HSE gives ZrIrAs (space group Pnma) a calculated energy gap of 0.00 eV.
r²SCAN predicts that RbInMo2O8 (rubidium indium molybdate) (space group P-3m1) has a calculated energy gap of 4.63 eV.
HSEsol predicts that popovite (Cu5O2(AsO4)2) has a calculated energy gap of 3.08 eV.
HSE predicts that PbCrO(BO3) (space group Pnma) has a calculated energy gap of 3.57 eV.